α-cristobalite SiO₂(101) slab bearing 4.9 single silanols (≡Si-OH) per square nanometer of surface, band of the skeletal bend at CH bonded to two C and Ru (mixed with the bend of CH bonded to two C and Ru; skeletal bend at Ru bonded to five C and two O; the higher in wavenumber of 2 such; one mode per cell) at the reacting site before the step O-Ru(C5H5)* + H2O + H2O → O-Ru(OH)* + CpH + H2O (earlier: RuCp2 binds at O-H and loses Cp as CpH), 1.6 nm² cell by PBEsol (remark: such values missed their lab check in r2SCAN+rVV10) => ω_harm 795 cm-1
HfZrO₄ (hafnium zirconate) in Pc, No. 7, La atom occupying a Zr lattice site, net spin 1 μB at charge 0 and 0 μB at charge -1 by HISS (remark: the same atoms are lower as another defect; such values missed their lab check) => E_em^vert (e⁻ capture, initial q = 0) 3.58 eV
pristine Ru(0001) slab, band of the torsion of CH3 bonded to two Ru (one mode per cell) at the reacting site after the step AlMe3 → AlMe2* + Me*, 1.0 nm² cell by rev-vdW-DF2 (remark: not checked against measurements; the product may have lower forms) => absolute IR intensity A per cell (E-field perpendicular to the surface) 0.0 km/mol
monoclinic InGaZnO₄ (indium gallium zinc oxide) in P2/m, No. 10, defect pair of a Sn atom occupying a Ga lattice site and a Zn-site vacancy, with its cations ordered, net spin 1 μB at charge +2 and 0 μB at charge +1 by r2SCAN (remark: one charge is never the lowest (negative U); such values missed their lab check) => effective harmonic phonon energy of the q = +2 potential energy curve in the +2/+1 configuration coordinate diagram 25 meV, relaxation energy in charge state +1, from the equilibrium geometry of charge state +2 1.33 eV, Huang–Rhys factor S for relaxation in charge state +1 from the geometry of charge state +2 42, effective harmonic phonon energy of the q = +1 potential energy curve in the +2/+1 configuration coordinate diagram 28 meV
wurtzite aluminium nitride, Ag atom occupying an Al lattice site, charge -1, spin 1/2, about C3v symmetry, nucleus: Ag with 4 N at 2.14 to 2.18 Å, part of the defect, 2.14 Å from the atom with the most spin by r2SCAN on HSE06 geometries (remark: transition-metal guests' couplings missed their lab check; the orbital term is left out, and may be large) => a_iso(¹⁰⁷Ag) 62.7 MHz, anisotropic ¹⁰⁷Ag hyperfine constant b (A_∥ = a + 2b) -25.7 MHz
Hf₀.₅Zr₀.₅O₂:(Sc,V) in the polar Pca2₁ phase, on 9.38% and 9.38% of cation sites respectively, stress-free, one quasi-random Hf13Zr13Sc3V3O64 cell, single domain, axis 1 the long one and 3 along the polarization as counted from fluorite by PBEsol (remark: not checked against measurements; functionals disagree widely) => piezoelectric coefficient e33 -1.28 C m⁻²
bare (101̄0)-oriented β-Si₃N₄ surface, surface N atom (bonded to 4 Si; 1.9 Å below the adsorbate-free surface's top heavy atom) beside intact adsorbed BCl3, coverage 0.76 per nm² by r2SCAN ΔSCF on r2SCAN+rVV10 geometries (remark: its lab check passed, but had no case like this; at best metastable, as a reacted form is lower; a bond of the surface opens) => N 1s binding energy (referenced to the vacuum level of the adsorbate-free surface, calibrated to one measured line) 404.13 eV, N 1s relative binding energy (substrate line set to zero) 0.62 eV, N 1s initial-state shift vs. the substrate line 1.06 eV, final-state (screening) contribution to the N 1s binding energy shift from the substrate line -0.44 eV
Si(001)-(2×1):Br, neutral N atom on Si's site, 2.36 nm² cell by r2SCAN+rVV10 (remark: this method missed its lab check; includes a rearrangement of the surface; the dopant has lost some of that site's bonds) => layer-9-to-layer-2 segregation energy, negative values favour segregation -0.77 eV